First-principles data

Formula; System; Method; Remark; Result
gas-phase dissociative ionization e⁻ + GeCl3(StBu) → GeCl3 + StBu⁺ (rearranged) + 2 e⁻; -; ωB97M-V//ωB97X-D3(BJ); not checked against measurements; minimum energy thermochemically required for the reaction at 0 K 9.38 eV
La2O3 (0001) (hexagonal, hydroxylated, 10.0 OH/nm²); reaction O-H* + AlMe2(OiPr) → O-AlMe(OiPr)* + CH4 (first ligand exchange), in-plane supercell area 1.20 nm²; transition-state theory on r2SCAN+rVV10; "this method missed its lab check on barriers; a higher saddle may lie on the way"; "log10(k/s⁻¹) from the adsorbed state at 100 °C 2.1; log10(k/s⁻¹) from the adsorbed state at 200 °C 4.3; log10(k/s⁻¹) from the adsorbed state at 300 °C 5.7; log10(k/s⁻¹) from the adsorbed state at 400 °C 6.7"